Calculated properties

- Cu2IO6 [P2/m]: r2SCAN+rVV10 largest atomic magnetic moment 0.94 Bohr magnetons, magnetisation μ_0M 0.00 T, FM stabilisation energy against the most favourable competing order -24 meV per magnetic atom
- V5F12 [P2]: r2SCAN+U cell volume per atom 12.2 A^3/atom
- Rb2MnCrO4 [Pc]: r2SCAN cell volume per atom 17.4 A^3/atom
- Cu2Fe5S8 [P-4m2]: r2SCAN largest atomic magnetic moment 3.31 Bohr magnetons, magnetisation μ_0M 0.15 T
- U2AsN2 [P-3m1]: r2SCAN cell volume per atom 17.4 A^3/atom
- Mg3Nb4O13 [P-1], no spin: r2SCAN crystal density 4.31 g/cc, E_coh 6.26 eV/atom
- NiCrVO6 [Cm]: r2SCAN+U formation energy -1.85 eV/atom
- HfV2N [P4/nmm]: r2SCAN computed band-gap energy 0.00 eV
- bismuth oxide iodide [I4/mmm]: DD-r2SCANH with spin-orbit coupling energy by which the lowest direct gap exceeds the band gap with the DD-r2SCANH functional 0.18 eV
- UNpReB6 [Pbam]: r2SCAN cell volume per atom 10.8 A^3/atom
- CeMg8Zn [C2/m]: r2SCAN crystal density 2.96 g/cc, ΔE vs. competing phases 81 meV atom⁻¹, E_coh 1.92 eV/atom, Fermi-level density of states 0.56 per eV per atom
- Be2BO2N [R3m]: PBE computed band-gap energy 4.92 eV
- Ba2CoFeO6 [P4mm]: r2SCAN+U formation energy -1.98 eV/atom
- FrRbHfF6 [F-43m]: r2SCAN cell volume per atom 21.4 A^3/atom
- cubic double perovskite Sr2CrNbO6: PBE formation energy -2.74 eV/atom
- Co6Rh [R-3]: r2SCAN formation energy 0.01 eV/atom
- GdHg3 [P63/mmc]: r2SCAN formation energy -0.41 eV/atom
- CaBi2Te4 [R-3m]: HSE06 with spin-orbit coupling offset of the lowest direct bandgap above the fundamental bandgap (HSE06 hybrid functional with spin–orbit interaction) 0.00 eV, SOC-induced band gap narrowing (HSE06) 1.10 eV
- Rb2TlTaS4 [I-42m]: r2SCAN+rVV10 crystal density 4.70 g/cc, ΔE vs. competing phases 27 meV atom⁻¹, E_coh 4.32 eV/atom
- Cs3Sb2Te3 [R3]: r2SCAN+rVV10 first-step gravimetric O2 capacity 2.3 %
- LiVF3 [Cmc21]: r2SCAN+U cell volume per atom 11.2 A^3/atom
- KCrS2 [R-3m]: r2SCAN crystal density 3.16 g/cc, ΔE vs. competing phases -59 meV atom⁻¹, E_coh 3.82 eV/atom
- CrThS3 [Pnma]: r2SCAN largest atomic magnetic moment 3.26 Bohr magnetons, magnetisation μ_0M 0.00 T, FM stabilisation energy against the most favourable competing order -10 meV per magnetic atom
- Zr3Pt2Al [Fd-3m]: r2SCAN (remark: the magnetic order is undecided) magnetization M 0.23 μB/atom